HSE06 run on Sr4In2Zn6Sn3Ge5 (Fmm2, #42), biaxial ε_∥ = +0.75%, (001) plane finished: mean atomic volume = 23.7 A^3/atom